First-principles data

Task: estimate the HSE result for Ti3SiO8 (#8).
Answer: unit-cell parameter a 11.89 Å, b-axis lattice constant 3.651 Å and cell parameter along the c axis 6.383 Å

Q: What does r²SCAN give for Ti replacing W (Ti_W) in h-tungsten(VI) oxide (#191) (with 11.1% titanium)?
A: The unit-cell parameter a is 7.390 Å, the cell parameter along the c axis is 3.805 Å, the average nearest-neighbor distance at the 6-coordinate dopant site is 1.928 Å and the lattice volume change on a per-atom basis is 0.523 %.

Q: What does r²SCAN give for Rb2SrCdAs2 (#115)?
A: The unit-cell parameter a is 4.960 Å and the cell parameter along the c axis is 8.208 Å.

Task: estimate the r²SCAN result for Bi replacing Mn (Bi_Mn) in CsMnCl3 (cesium manganese trichloride) (#221) (site fraction 1/8).
Answer: unit-cell parameter a 5.170 Å, average nearest-neighbor distance at the 6-coordinate dopant site 2.770 Å and lattice volume change on a per-atom basis 4.384 %